Computed values

## Sn3AgTe4 [Pm-3m]
r2SCAN results
bulk modulus K: 48 GPa

## LuPtAl [Pnma]
r2SCAN results
bulk modulus K: 130 GPa

## Mo3Te4 [R-3]
r²SCAN+rVV10 results
bulk modulus K: 43 GPa

## MgSiB2 [P4_2/mmc]
r2SCAN results
bulk modulus K: 126 GPa

## TiZnN2 [Pm]
r²SCAN+rVV10 results
bulk modulus K: 166 GPa

## LuOF [R-3m]
r2SCAN results
bulk modulus K: 160 GPa

## Hf2ScSrN4 [Imma]
r2SCAN results
bulk modulus K: 202 GPa

## WCo2N3 [Cm]
r2SCAN results
bulk modulus K: 147 GPa

## GaCdSbTe [R3m]
r²SCAN+rVV10 results
bulk modulus K: 48 GPa

## Na2ZnSnO4 [Pc]
r2SCAN results
bulk modulus K: 69 GPa

## NaBa2Y2Os6Si6 [I4/mmm]
r2SCAN results
bulk modulus K: 43 GPa

## Sr5GeTe3 [Cmcm]
r²SCAN+rVV10 results
bulk modulus K: 30 GPa